DFT results

Crystal  Symmetry  Theory  Elastic modulus c$_{44}$ [GPa]  Elastic modulus c$_{55}$ [GPa]  Elastic modulus c$_{66}$ [GPa]
Ca2LaCu4Si4  Immm  r²SCAN  41.0  45.5  47.1